DFT results

HfO2 (Pca21), C on O's site next to N on O's site, charge 0, spin 1/2, on the O site with 4 Hf at a mean 2.18 Å and the O site with 4 Hf at a mean 2.18 Å, about C1 symmetry, nucleus: Hf with 6 O at 2.02 to 2.22 Å and 1 N at 2.41 Å, 3.62 Å from the atom with the most spin / hybrid DFT (HSE06) (remark: the electron may be partly the host's own; the isotropic part lacks core polarization) / ¹⁷⁷Hf isotropic hyperfine parameter a_iso 34.2 MHz / ¹⁷⁷Hf anisotropic hyperfine parameter b (A∥ = a + 2b) 2.04 MHz